Simulation summary

At the HSE06 ΔSCF on r2SCAN geometries level, a carbon–vacancy defect pair (C<sub>N</sub>–V<sub>Al</sub>) in AlN (charge -2, atom: N with 3 Al at 1.80 to 1.82 Å, 2.1 Å from the defect) (remark: such values missed their lab check) shows a N 1s core-level binding energy shift from the defect-free crystal of -2.61 eV.